Simulation summary

* amorphous InGaZnO₄, Zn atom (bonded to 4 O; 3.30 Å from the defect) at an O vacancy (charge 0; the missing O was bonded to 1 In and 3 Zn; nearest metals Zn at 1.6 Å, In at 1.7 Å, Zn at 1.8 Å, Zn at 2.8 Å and Zn at 3.3 Å): LAK on r2SCAN geometries (remark: such values missed their lab check; a learned potential made the glass; includes a lasting rearrangement of the glass) ⁶⁷Zn quadrupolar coupling constant C_Q 30.0 MHz
* amorphous mixed oxide of indium, gallium and zinc in the atomic proportions 5:1:6, Zn atom (bonded to 5 O at 1.95 to 2.34 Å), sample 1, generated by quenching, no defect introduced: r2SCAN with semicore states (remark: such values missed their lab check; a learned potential made the glass) ⁶⁷Zn quadrupolar coupling constant C_Q -20.9 MHz